Simulation summary

With DFT (PBEsol), we obtain for an O-for-N substitution (site 1 of 2) in Zr2TiN3 (Immm) (16.7% O) an average DOS within approximately ±0.4 eV of the Fermi level of 0.398 states/eV per atom.